Q: What does r2SCAN meta-GGA give for HfPt5 (space group Cmmm)?
A: The PDOS(E_F) of hafnium 5d orbitals per eV per atom of Hf is 0.23 and the PDOS(E_F) of platinum 5d orbitals per eV per atom of Pt is 0.63.

Task: estimate the r2SCAN meta-GGA result for Hf2CuAl3 (space group Cm).
Answer: PDOS(E_F) of hafnium 5d orbitals per eV per atom of Hf 0.71, PDOS(E_F) of copper 3d orbitals per eV per atom of Cu 0.11 and PDOS(E_F) of aluminum 3p orbitals per eV per atom of Al 0.13

Task: estimate the r2SCAN meta-GGA result for Ba4Cu11Te8S2 (space group Pm).
Answer: PDOS(E_F) of barium 5d orbitals per eV per atom of Ba 0.038, PDOS(E_F) of copper 3d orbitals per eV per atom of Cu 0.15, PDOS(E_F) of tellurium 5s orbitals per eV per atom of Te 0.004, PDOS(E_F) of tellurium 5p orbitals per eV per atom of Te 0.37 and PDOS(E_F) of sulfur 3p orbitals per eV per atom of S 0.084

Task: estimate the r2SCAN meta-GGA result for CsRh2O4 (space group Pmmn).
Answer: PDOS(E_F) of rhodium 4d orbitals per eV per atom of Rh 1.15 and PDOS(E_F) of oxygen 2p orbitals per eV per atom of O 0.36

Q: What does r2SCAN meta-GGA give for HfZrTiNi4As4 (space group Pm)?
A: The PDOS(E_F) of hafnium 5d orbitals per eV per atom of Hf is 0.25, the PDOS(E_F) of zirconium 4d orbitals per eV per atom of Zr is 0.30, the PDOS(E_F) of titanium 3d orbitals per eV per atom of Ti is 0.62, the PDOS(E_F) of nickel 3d orbitals per eV per atom of Ni is 0.22, the PDOS(E_F) of arsenic 4s orbitals per eV per atom of As is 0.008 and the PDOS(E_F) of arsenic 4p orbitals per eV per atom of As is 0.076.

Task: estimate the r2SCAN meta-GGA result for Ta6Mo3Fe (space group P2_1/m).
Answer: PDOS(E_F) of tantalum 5d orbitals per eV per atom of Ta 0.53, PDOS(E_F) of molybdenum 4d orbitals per eV per atom of Mo 0.50 and PDOS(E_F) of iron 3d orbitals per eV per atom of Fe 0.70

Q: What does r2SCAN meta-GGA give for MgNiPt4Ga2 (space group P4/mmm)?
A: The PDOS(E_F) of nickel 3d orbitals per eV per atom of Ni is 0.52, the PDOS(E_F) of platinum 5d orbitals per eV per atom of Pt is 0.18, the PDOS(E_F) of gallium 4s orbitals per eV per atom of Ga is 0.017 and the PDOS(E_F) of gallium 4p orbitals per eV per atom of Ga is 0.13.

Task: estimate the r2SCAN meta-GGA result for ScHf2Ni3 (space group P4/mmm).
Answer: PDOS(E_F) of scandium 3d orbitals per eV per atom of Sc 0.62, PDOS(E_F) of hafnium 5d orbitals per eV per atom of Hf 0.62 and PDOS(E_F) of nickel 3d orbitals per eV per atom of Ni 0.42